Calculated properties

compound & system & theory & remark & coating-induced work function change [eV] \\
\hline
clean Cu(100) & ordered monolayer of the phosphonic acid C6H7O3P (R-PO(OH)2 → RPO3* + H2, R = phenyl), 4.51 molecules per nm², 2 per cell & rev-vdW-DF2 & this kind of calculation missed its lab check; such changes were mostly too negative & -0.14 \\